{"formula": "HCrO₂", "sg": "Cc", "case": "neutral vacancy on the H sublattice, supercell of 32 atoms", "xc": "r²SCAN", "net spin moment of the cell [μB]": 1, "largest spin moment on one atom [μB]": 2.535}
{"formula": "diamond cubic Si", "sg": "Fd3̄m", "case": "substitutional Cl dopant, sublattice concentration 1/32", "xc": "r²SCAN", "remark": "doubtful: the moment doesn't fit the electron count, so bands are partly filled on this k-mesh", "net spin moment of the cell [μB]": 0.555, "largest spin moment on one atom [μB]": 0.055}